Simulation summary

HSE06 predicts that an O atom (bonded to 2 Si at 1.61 to 1.62 Å with an angle of 136°; 2.1 Å from the defect's centre; 0.3 Å into the Si from the interface) at a regular Si-Si bond with added Cl (charge +1; 1.5 Å into the Si from the interface) in a stack of SiO2/Si(001) (model 2) (remark: one small model of the interface; the named bond stays whole, and another breaks) has an IAO partial charge on O in the ground state of -0.91 e.
r2SCAN+rVV10 predicts that a single Au adatom on a pseudomorphic Au overlayer one atomic layer thick on Ru(0001) (remark: the added element's arrangement is assumed) has a shortest distance to an Au atom at the most stable adsorption site of 2.73 Å, an adatom height at the lowest-energy site, relative to the outermost atom of the clean surface of 2.20 Å, a Bader partial charge at the energetically preferred site of -0.09 e, an adatom spin moment magnitude (Hirshfeld) at the preferred adsorption site of 0.00 μ_B and an energy in the hcp hollow less that in the fcc hollow of 0.025 eV.
HSE06 gives Cu_Si in sinoite (disilicon dinitride oxide) (charge +1, spin 2, about C1 symmetry, nucleus: N with 2 Si at 1.74 to 1.75 Å and 1 Cu at 1.88 Å, 1.88 Å from the atom with the most spin) a nitrogen-14 hyperfine interaction tensor eigenvalue closest to zero of 2.51 MHz, a principal component of A(¹⁴N) with the second-largest magnitude of 6.89 MHz, a largest-magnitude principal value of the ¹⁴N hyperfine tensor of 26.3 MHz and a part of the ¹⁴N hyperfine constant a_iso due to core-electron spin polarization of -8.98 MHz.
LAK gives monoclinic Li2Ta3N5 (C2/m) (crystal structure from r²SCAN, cell edges b, c, a in order of increasing length) a ρ0λ from the directionally averaged conductivity in the constant-mean-free-path approximation of 22.6 ×10⁻¹⁶ Ω m².